Q: What does r2SCAN ΔSCF on r2SCAN+rVV10 geometries give for a surface Al atom (bonded to F and 4 O, and to F of the adsorbate; 3.3 Å below the adsorbate-free surface's top heavy atom) beside intact adsorbed BF3 on am-Al₂O₃ with a surface F concentration of 7.2 at./nm² (surface concentration Γ = 0.90 nm⁻²) (remark: its lab check passed, but had no case like this; one small patch, and a learned potential made the glass; the surface is metastable, as it has a lower form; its calibration, in a metal, may not carry over; a bond of the surface opens)?
A: The core-level Al 2p3/2 binding energy (from the vacuum level of the adsorbate-free surface, calibrated to one measured line) is 81.57 eV.

Task: estimate the RPBE ΔSCF on r2SCAN+rVV10 geometries result for a surface Al atom (bonded to 6 Ni and 4 Al, and to O of the adsorbate; 0.1 Å above the adsorbate-free surface's top heavy atom) beside intact adsorbed NO on pristine NiAl (110) facet (surface concentration Γ = 1.08 nm⁻²) (remark: its lab check passed, but had no case like this; its calibration, in a metal, may not carry over).
Answer: core-level Al 2p3/2 binding energy (from the Fermi level, calibrated to one measured line) 73.08 eV

Q: What does PBEsol ΔSCF on r2SCAN+rVV10 geometries give for a surface Al atom (bonded to 6 Ru and 2 Al, and to F of the adsorbate; level with the adsorbate-free surface's top heavy atom; one of 2 alike) beside reacted F2 (split into 2 × F (on Al and Ru)) on pristine RuAl (110) facet (surface concentration Γ = 1.00 nm⁻²) (remark: its lab check passed, but had no case like this; its calibration, in a metal, may not carry over; other products may be lower)?
A: The core-level Al 2p3/2 binding energy (from the Fermi level, calibrated to one measured line) is 72.33 eV.